According to LAK on r2SCAN geometries, an O atom (bonded to 1 In, 1 Ga and 1 Zn; 3.29 Å from the defect) at interstitial H (charge +1; as a hydroxyl; nearest metals Ga at 2.5 Å, Ga at 2.6 Å, Ga at 2.7 Å, In at 2.8 Å and Zn at 2.8 Å) in amorphous InGaZnO4 (cooled at 270 K/ps) (remark: such values missed their lab check; a learned potential made the glass) has a ¹⁷O quadrupolar coupling constant C_Q of 3.64 MHz.